Simulation summary

c-Si, Cu in an interstitial position neighboring substitutional Zn, ground-state configuration in each charge state by HSE06 hybrid DFT (remark: the spin is unsure; a charge isn't stable at this strain) => transition level above the valence band top at -2% biaxial strain in the (001) plane in the most favourable orientation (+1/0) -0.061 eV, transition level above the valence band top at +2% biaxial strain in the (001) plane in the most favourable orientation (+1/0) -0.118 eV, transition level above the valence band top at -1% strain under uniaxial stress along [110] in the most favourable orientation (+1/0) -0.032 eV
zinc blende AlAs (F-43m, #216), vacancy on the As sublattice neighboring a vacancy on the Al sublattice, ground-state configuration in each charge state by HSE06 hybrid DFT (remark: it may have changed its form; not checked against measurements) => transition level above the valence band top at -2% biaxial strain in the (001) plane in the most favourable orientation (+1/0) 0.549 eV
3C-GaP, H in an interstitial position, ground-state configuration in each charge state by HSE06 hybrid DFT (remark: it may have changed its form; not checked against measurements) => transition level above the valence band top at -2% biaxial strain in the (001) plane in the most favourable orientation (+1/-1) 1.182 eV
zinc-blende SiGe (F-43m), P on Ge's site next to a vacancy of Si, an ordered alloy, in its lowest form at each charge by HSE06 hybrid DFT (remark: a charge isn't stable at this strain; not checked against measurements) => transition level above the valence band top at -2% biaxial strain in the (001) plane in the most favourable orientation (+1/0) -0.039 eV